First-principles data

r²SCAN gives H at the coincidence interface of Al(111) with Al2-terminated α-Al2O3(0001) (minimum-energy site, areal solute density 1/0.83 nm⁻², commensurate 3:1 surface cells, θ = 30°, ε(Al2O3) = 2.8%, 2.8%) (remark: an idealized interface, with no sites tried inside the Al2O3; the interface's composition is only metastable) a distance between the hydrogen solute and its closest aluminum neighbor of 1.75 angstrom, a distance between the hydrogen solute and its closest oxygen neighbor of 2.37 angstrom and a site volume of the H solute from Voronoi tessellation of 11.0 Å^3.